Computed values

r2SCAN+DMFT at 600 K with no U on the anions predicts that Co2AlRh3S8 (cobalt aluminum rhodium sulfide) (R-3m) (double counting: following, bands: r2scan, kelvin: 600, wavelength: 633) has a fraction of incident solar energy absorbed by the 200 nm insulating layer in DMFT of 83 %.